polar orthorhombic (Pca21) HfO2 with Mg on 3.12% of the cation sites and Nb on 6.25% of the cation sites, unstressed, one Hf29Nb2MgO64 SQS, uniform polarization inversion, SA-type oxygen displacement across the cation planes, Pbcm structure on the path by PBEsol (remark: the same calculation in r2SCAN+rVV10 missed its lab check; real films switch at far lower fields) => intrinsic coercive field from the path's steepest slope (forward) 17.3 MV/cm, intrinsic coercive field from the path's steepest slope (backward) 17.6 MV/cm
S-for-anion substituted Pca21 Hf0.5Zr0.5O2, 1.56% of the anion sites, unstressed, one Hf16Zr16O63S SQS, uniform polarization inversion, SA-type oxygen displacement across the cation planes, Pbcm structure on the path by PBEsol (remark: the same calculation in r2SCAN+rVV10 missed its lab check; real films switch at far lower fields) => intrinsic coercive field from the path's steepest slope (forward) 14.8 MV/cm, intrinsic coercive field from the path's steepest slope (backward) 14.7 MV/cm
polar orthorhombic (Pca21) ZrO2 with La on 12.5% of the cation sites and W on 6.25% of the cation sites, unstressed, one Zr26La4W2O64 SQS, uniform polarization inversion, SA-type oxygen displacement across the cation planes, Pbcm structure on the path by r2SCAN (remark: the same calculation in r2SCAN+rVV10 missed its lab check; real films switch at far lower fields) => intrinsic coercive field from the path's steepest slope (forward) 15.3 MV/cm, intrinsic coercive field from the path's steepest slope (backward) 19.0 MV/cm
Ca-substituted polar orthorhombic HfO2 with Ca on 6.25% of cation sites and 3.12% of the O sites vacant to compensate it, (001) film, 0% biaxial strain, Hf30Ca2O62 SQS cell, homogeneous polarization switching with polar and spacer layers interchanged by PBEsol (remark: the same calculation in r2SCAN+rVV10 missed its lab check; real films switch at far lower fields) => intrinsic coercive field from the path's steepest slope (forward) 10.5 MV/cm, intrinsic coercive field from the path's steepest slope (backward) 5.4 MV/cm
polar orthorhombic (Pca21) ZrO2 with Ge on 6.25% of the cation sites and Ti on 6.25% of the cation sites, stress-free, one quasi-random Zr28Ge2Ti2O64 cell, uniform polarization reversal through the tetragonal structure by r2SCAN+rVV10 (remark: this method missed its lab check; the polar phase is strongly distorted; real films switch at far lower fields) => intrinsic coercive field from the path's steepest slope (forward) 10.8 MV/cm, intrinsic coercive field from the path's steepest slope (backward) 6.8 MV/cm
polar orthorhombic (Pca21) HfO2 with Sc on 6.25% of the cation sites and V on 6.25% of the cation sites, stress-free, single Hf28Sc2V2O64 special quasirandom structure, collective polarization reversal through the nonpolar tetragonal intermediate by r2SCAN (remark: the same calculation in r2SCAN+rVV10 missed its lab check; the tetragonal structure is distorted; real films switch at far lower fields) => intrinsic coercive field from the path's steepest slope (forward) 11.4 MV/cm, intrinsic coercive field from the path's steepest slope (backward) 10.6 MV/cm
Sn-substituted Pca2₁ ZrO2, 6.25% of cation sites, (001) film, 0% biaxial strain, Zr30Sn2O64 SQS cell, homogeneous polarization switching with polar and spacer layers interchanged by r2SCAN (remark: the same calculation in r2SCAN+rVV10 missed its lab check; real films switch at far lower fields) => intrinsic coercive field from the path's steepest slope (forward) 9.4 MV/cm, intrinsic coercive field from the path's steepest slope (backward) 9.4 MV/cm
anion-substituted WZ ZnO ([S] = 4.17% of anions), no applied stress, Zn48O46S2 supercell, polarization reversed uniformly by way of the layered hexagonal phase by LDA (remark: the same calculation in r2SCAN+rVV10 missed its lab check; real films switch at far lower fields) => intrinsic coercive field from the path's steepest slope (forward) 22.4 MV/cm, intrinsic coercive field from the path's steepest slope (backward) 22.5 MV/cm